DFT results

Compound & Space group & System & Method & Average volume per atom [Å³/atom] \\
\hline
HfPtS4 & P2/m & - & SevenNet-0+D3(BJ) (machine-learned potential) & 18.8 \\
hexagonal ZnSnS$_2$ & P$\bar{6}$m2, #187 & at 1 GPa & optB88-vdW & 26.5 \\